Calculated properties

β-thorium chloride; HSEsol (remark: doubtful: the k-points may have missed a band edge, or a crossing of bands); calculated band gap: 5.3 eV
NiAs2, (111) film, about 10 Å thick, with Sb for the outermost As; PBEsol; density of states within about 0.2 eV of the Fermi level: 0.647 states/eV per atom
TiSTe, neutral Ti vacancy (VTi) in a sheet, under +3% of biaxial strain in its plane, 36-atom cell; AM05 (remark: doubtful); ionization energy: 5.3 eV
Mg4SnGeSi2O12 (space group P1); PBEsol; mean electron effective mass: 0.47 m_e
KTlCl2 (space group P4/mmm); PBE; volume: 34 Å³/atom
TiNbSiGe (010) surface (space group #8), 9.1 Å film; r²SCAN; surface energy: 1.7 J/m2
Hf2Pd (100) surface (space group #139), 9.8 Å film; PBEsol; surface energy: 2.3 J/m2
TiNbCo4 (space group #216), Al at the Co position (AlCo), 1 in 16; r²SCAN+rVV10; density of states within about 0.4 eV of the Fermi level: 1.147 states/eV per atom; spin polarisation near the Fermi level: 2.02 %; largest spin moment on one atom: 1.440 μB
beta-Si3N4 (space group P63/m), (0001) surface, 7.3 Å film; PW91 (remark: doubtful: it includes the strain energy of another functional's geometry); surface energy: 2.7 J/m2; vs experiment: Si3N4 (phase not stated): mean surface energy 1.8 J/m² (powder, clean, not oxidised)
Mg2Ti3SnO10 (space group #8); LDA; energy of mixing from MgTi2O5 and MgSn2O5 in the Cmcm structure: 22.34 meV/atom
Ta2NbN3 (010) surface (space group #44), 4.5 Å film; PBEsol; density of states within about 0.2 eV of the Fermi level: 0.707 states/eV per atom
Y6Cd2AlGaS14 (space group #143); PET-MAD-S 1.6 (machine-learned potential); transverse speed of sound in a polycrystal: 2.841 km/s; elastic Debye temperature: 338.6 K